First-principles data

Q: What does MS2 give for a two-dimensional crystal of BiSe4Ta (εyy = +1%, other strain components zero, y in-plane and ⊥ shortest lattice vector)?
A: The calculated band gap is 0.00 eV.

Q: What does revPBE give for O8SiSn3 (Cmmm, #65)?
A: The calculated band gap is 1.01 eV.

Task: estimate the HSE06@PBE result for O6Pb2SnZr (R3m, #160).
Answer: calculated band gap 4.08 eV

Task: estimate the HSE06@PBE result for PtS4Sn (P2/m, #10).
Answer: calculated band gap 1.25 eV